We ran PBE on Cs2WBr3Cl3 in R3m (1 + 1 superlattice) (remark: doubtful) and found that its density of states within about 0.4 eV of the Fermi energy is 0.817 states/eV per atom.